1. single-layer MoS2 nanosheet, one impact of a neutral 50 eV Ar atom, 55° off-normal incidence, aimed along a line 1.18 Å from one top-layer S atom and 1.53 Å from another, substrate temperature 0 K, at the instant of maximum force on the projectile: PBEsol on r²SCAN geometries (remark: not checked against measurements; one trajectory, not a mean) potential energy referenced to the undisturbed surface and a distant projectile 10.49 eV
2. Ge(100)-(2×1), with one Cl on each dimer atom, one impact of a neutral 50 eV Ar atom, incident along the normal, aimed at a point 0.1 Å from the middle of the widest gap between the top atoms, on a line that passes 0.09 Å from Ge 2.6 Å below the top and 1.91 Å from Ge 4.0 Å below the top, slab at 0 K, at the moment of the greatest force on the projectile: PBEsol on r²SCAN geometries (remark: not checked against measurements; one trajectory, not a mean) potential energy referenced to the undisturbed surface and a distant projectile 33.00 eV
3. bare W(110), one impact of a neutral 5 eV Cl atom, incident along the normal, on a line that passes 0.87 Å from W at the top and 0.84 Å from W 2.1 Å below the top, slab at 0 K, at the moment of the greatest force on the projectile: RPBE on r²SCAN geometries (remark: not checked against measurements; one trajectory, not a mean) potential energy referenced to the undisturbed surface and a distant projectile 3.01 eV
4. F-terminated Si(100)-(2×1) (one F per dimer atom), one impact of a neutral 25 eV Cl atom, normal incidence, aim point 0.1 Å from the highest-lying Si, line–atom distances 0.59 Å (F, 1.5 Å above top) and 0.10 Å (Si, at top), 0 K slab, at the peak of the force on the projectile: RPBE on r²SCAN geometries (remark: not checked against measurements; one trajectory, not a mean) potential energy referenced to the undisturbed surface and a distant projectile 8.42 eV
5. uncovered amorphous Al2O3 surface, one impact of a neutral 50 eV Ar atom, perpendicular impact, aimed 0.83 Å laterally from an O atom 1.5 Å beneath the top and 1.21 Å from an Al atom 1.9 Å beneath the top, 0 K slab, at the instant of greatest force on the projectile: DFT (r2SCAN) (remark: not checked against measurements; one trajectory, not a mean; a learned potential made the glass) potential energy referenced to the undisturbed surface and a distant projectile 15.31 eV
6. rearranged form of bare β-Si3N4(0001), one impact of a neutral 5 eV H atom, incident along the normal, aimed at a point 0.1 Å from the highest Si atom, on a line that passes 0.10 Å from Si 0.6 Å below the top and 1.66 Å from N at the top, slab at 0 K, at the moment of the greatest force on the projectile: r²SCAN+rVV10 on r²SCAN geometries (remark: not checked against measurements; one trajectory, not a mean) potential energy referenced to the undisturbed surface and a distant projectile 4.83 eV
7. α-quartz SiO2(0001), bare and closed by Si–O–Si bridges, one impact of a neutral 50 eV Ar atom, incidence along the surface normal, lateral distance 1.66 Å to an O at the top and 1.59 Å to an O 0.2 Å below the top, slab temperature 0 K, at peak projectile force: r²SCAN+rVV10 on r²SCAN geometries (remark: not checked against measurements; one trajectory, not a mean) potential energy referenced to the undisturbed surface and a distant projectile 20.26 eV